With r2SCAN, we obtain for NaAg$_3$S$_2$ (R-3m) a crystallographic density D$_x$ of 5.35 g/cm³, a signed distance to the hull of all other phases (positive above) of 10 meV per atom and a cohesive energy per atom of 3.05 eV atom⁻¹.

With r2SCAN, we obtain for cesium tetrahydridoborate (F-43m) a crystallographic density D$_x$ of 2.49 g/cm³, a signed distance to the hull of all other phases (positive above) of -121 meV per atom and a cohesive energy per atom of 3.16 eV atom⁻¹. When CsBH4 (phase not stated) is measured, the density is 2.404 g/cm³ (cubic).